With PBEsol+DMFT, we obtain for Li incorporated on the Pt sublattice in cubic Pt3Co [Pm-3m] (substitution level 1/24) a largest lasting magnetic moment of any d shell in the paramagnetic regime of 1.615 μ_B and a largest instantaneous d-electron local moment of 1.919 μ_B.
With PBEsol+DMFT, we obtain for the neutral Ti self-interstitial in tetragonal ordered Hf0.5Ti0.5NiGe2 [P4mm] (32-atom supercell) a largest lasting magnetic moment of any d shell in the paramagnetic regime of 0.156 μ_B and a largest instantaneous d-electron local moment of 1.655 μ_B.
With PBEsol+DMFT, we obtain for paramontroseite VO2 a largest lasting magnetic moment of any d shell in the paramagnetic regime of 0.707 μ_B, a largest instantaneous d-electron local moment of 1.587 μ_B and a quasiparticle mass enhancement 1/Z of 2.097.
Calculations on the (110) surface of VNiGa [I4mm] (3.8 Å film) with PBEsol+DMFT yield a largest lasting magnetic moment of any d shell in the paramagnetic regime of 0.881 μ_B, a largest instantaneous d-electron local moment of 2.117 μ_B and a quasiparticle mass enhancement 1/Z of 1.777.
With PBEsol+DMFT, we obtain for hexagonal VMoNb2S8 [P-6m2] a largest lasting magnetic moment of any d shell in the paramagnetic regime of 0.545 μ_B and a largest instantaneous d-electron local moment of 1.828 μ_B.
Calculations on Sc substituting for Fe in rhombohedral BiFeO3 [R3c] (1 in 8) with PBEsol+DMFT yield a largest lasting magnetic moment of any d shell in the paramagnetic regime of 4.694 μ_B and a largest instantaneous d-electron local moment of 4.722 μ_B.
Calculations on Pt substituting for Si in Fe5B2Si [I4/mcm] (1 in 4) with PBEsol+DMFT yield a largest lasting magnetic moment of any d shell in the paramagnetic regime of 1.186 μ_B and a largest instantaneous d-electron local moment of 2.068 μ_B.
Calculations on a neutral La-on-Sc antisite defect in hexagonal NiScLaP2 [P63mc] (30-atom supercell) with PBEsol+DMFT yield a largest lasting magnetic moment of any d shell in the paramagnetic regime of 0.029 μ_B and a largest instantaneous d-electron local moment of 1.003 μ_B.
Calculations on monoclinic CuNiTe4 [P2/m] with PBEsol+DMFT yield a largest lasting magnetic moment of any d shell in the paramagnetic regime of 0.106 μ_B, a largest instantaneous d-electron local moment of 1.020 μ_B and a quasiparticle mass enhancement 1/Z of 1.098.
Calculations on Mn incorporated on the Mg sublattice in cubic Mg3N2 [Ia-3] (substitution level 1/24) with PBEsol+DMFT yield a largest lasting magnetic moment of any d shell in the paramagnetic regime of 4.699 μ_B and a largest instantaneous d-electron local moment of 4.731 μ_B.
Calculations on tetragonal FeNb2 [I4/mmm] with PBEsol+DMFT yield a largest lasting magnetic moment of any d shell in the paramagnetic regime of 0.852 μ_B, a largest instantaneous d-electron local moment of 1.940 μ_B and a quasiparticle mass enhancement 1/Z of 1.953.
Calculations on tetragonal InNi6Nb [P4/mmm] with PBEsol+DMFT yield a largest lasting magnetic moment of any d shell in the paramagnetic regime of 0.060 μ_B, a largest instantaneous d-electron local moment of 1.733 μ_B and a quasiparticle mass enhancement 1/Z of 1.302.
Calculations on Mn incorporated on the Nb sublattice in trigonal Mo2W3NbC3 [P3m1] (substitution level 1/4) with PBEsol+DMFT yield a largest lasting magnetic moment of any d shell in the paramagnetic regime of 0.677 μ_B and a largest instantaneous d-electron local moment of 2.151 μ_B.
With PBEsol+DMFT, we obtain for Cl substituting for P in MnFe4B2P [Fmmm] (1 in 4) a largest lasting magnetic moment of any d shell in the paramagnetic regime of 1.819 μ_B and a largest instantaneous d-electron local moment of 2.520 μ_B.
With PBEsol+DMFT, we obtain for the (100) tetragonal NiCaPN surface [P4/nmm] (film thickness 7.2 Å) a largest lasting magnetic moment of any d shell in the paramagnetic regime of 0.035 μ_B, a largest instantaneous d-electron local moment of 0.768 μ_B and a quasiparticle mass enhancement 1/Z of 1.026.
With PBEsol+DMFT, we obtain for a (010) film of Mn5Fe (about 11 Å thick, with V for the outermost Mn) a largest lasting magnetic moment of any d shell in the paramagnetic regime of 0.448 μ_B, a largest instantaneous d-electron local moment of 2.070 μ_B and a quasiparticle mass enhancement 1/Z of 1.530.
With PBEsol+DMFT, we obtain for HfTi3Bi2P2 [P3m1] a largest lasting magnetic moment of any d shell in the paramagnetic regime of 0.093 μ_B, a largest instantaneous d-electron local moment of 1.646 μ_B and a quasiparticle mass enhancement 1/Z of 1.144.
Calculations on full-Heusler GaMnCo2 with PBEsol+DMFT yield a largest lasting magnetic moment of any d shell in the paramagnetic regime of 3.240 μ_B and a largest instantaneous d-electron local moment of 3.462 μ_B.
With PBEsol+DMFT, we obtain for tetragonal SnTiZr [P4/nmm] a largest lasting magnetic moment of any d shell in the paramagnetic regime of 0.420 μ_B, a largest instantaneous d-electron local moment of 1.698 μ_B and a quasiparticle mass enhancement 1/Z of 1.364.
With PBEsol+DMFT, we obtain for Nb incorporated on the Si sublattice in CdI2-type SiS2 (4.17% Nb doping) a largest lasting magnetic moment of any d shell in the paramagnetic regime of 0.654 μ_B and a largest instantaneous d-electron local moment of 1.683 μ_B.
With PBEsol+DMFT, we obtain for F incorporated on the O sublattice in monoclinic Mn2Ba2As2O [C2/m] (substitution level 1/4) a largest lasting magnetic moment of any d shell in the paramagnetic regime of 4.687 μ_B and a largest instantaneous d-electron local moment of 4.723 μ_B.
Calculations on the (11-20) surface of FePd3 [R-3m] (4.1 Å film) with PBEsol+DMFT yield a largest lasting magnetic moment of any d shell in the paramagnetic regime of 3.023 μ_B and a largest instantaneous d-electron local moment of 3.116 μ_B.
With PBEsol+DMFT, we obtain for CoRuCu16 [C2/m] a largest lasting magnetic moment of any d shell in the paramagnetic regime of 1.465 μ_B, a largest instantaneous d-electron local moment of 1.752 μ_B and a quasiparticle mass enhancement 1/Z of 3.453.
Calculations on Ge incorporated on the Al sublattice in tetragonal Al2Co3Mn [P4/mmm] (substitution level 1/8) with PBEsol+DMFT yield a largest lasting magnetic moment of any d shell in the paramagnetic regime of 3.439 μ_B and a largest instantaneous d-electron local moment of 3.622 μ_B.
With PBEsol+DMFT, we obtain for V substituting for Mo in FeMoO4 [F-43m] (1 in 4) a largest lasting magnetic moment of any d shell in the paramagnetic regime of 3.982 μ_B and a largest instantaneous d-electron local moment of 4.040 μ_B.
With PBEsol+DMFT, we obtain for the (100) monoclinic ZrMnS3 surface [P21/m] (film thickness 13.9 Å) a largest lasting magnetic moment of any d shell in the paramagnetic regime of 4.456 μ_B and a largest instantaneous d-electron local moment of 4.506 μ_B.
With PBEsol+DMFT, we obtain for the (001) orthorhombic In2PdZr surface [Cmcm] (film thickness 6.9 Å) a largest lasting magnetic moment of any d shell in the paramagnetic regime of 0.015 μ_B, a largest instantaneous d-electron local moment of 0.724 μ_B and a quasiparticle mass enhancement 1/Z of 1.006.
With PBEsol+DMFT, we obtain for the (110) surface of SrMnZrN3 [P21/m] (9.0 Å film) a largest lasting magnetic moment of any d shell in the paramagnetic regime of 2.101 μ_B and a largest instantaneous d-electron local moment of 2.704 μ_B.
Calculations on Co substituting for Ni in SrCuNiP2 [I-4m2] (1 in 5) with PBEsol+DMFT yield a largest lasting magnetic moment of any d shell in the paramagnetic regime of 0.393 μ_B and a largest instantaneous d-electron local moment of 1.414 μ_B.
Calculations on a neutral Mn-on-Fe antisite in Mn2FeSi [I4/mmm] (32-atom cell) with PBEsol+DMFT yield a largest lasting magnetic moment of any d shell in the paramagnetic regime of 2.940 μ_B and a largest instantaneous d-electron local moment of 3.238 μ_B.
With PBEsol+DMFT, we obtain for tetragonal Fe2YGeP [I4mm] a largest lasting magnetic moment of any d shell in the paramagnetic regime of 0.241 μ_B and a largest instantaneous d-electron local moment of 1.694 μ_B.
Calculations on the (111) surface of Rh3Ni [Pm-3m] (6.4 Å film) with PBEsol+DMFT yield a largest lasting magnetic moment of any d shell in the paramagnetic regime of 0.505 μ_B, a largest instantaneous d-electron local moment of 1.311 μ_B and a quasiparticle mass enhancement 1/Z of 1.723.